Calculated properties

Compound	Symmetry	Theory	Remark	Formation enthalpy [eV atom⁻¹]
RuPt8	I4/mmm	PBEsol	-	0.02
IrNiCu2Ag3	#8	vdW-DF-C09	doubtful: it includes the strain energy of another functional's geometry	0.28
Hf3Zr2CN4	I4mm	HSE06	doubtful: it includes the strain energy of another functional's geometry	-1.66
MgCd4Se2Te3	#8	PBEsol	-	-0.55
Sr2OSe	#63	HSE06	-	-2.42
Sr2Ca2MgCdP4	#8	r2SCAN+rVV10	doubtful: it includes the strain energy of another functional's geometry	-1.19
KRb2SnPbCl8	#2	PBEsol	-	-1.47
Fe3N2	#62	PET-OMat-S (machine-learned potential)	-	0.06
LaAg3In2	P63/mmc	vdW-DF3-opt1	doubtful: it includes the strain energy of another functional's geometry	-0.27
BaTa2Se6	#12	PBEsol	-	-0.85
Y3CuO	Cmcm	r²SCAN	-	-1.37
Ta6W5Al	#71	r²SCAN	-	-0.12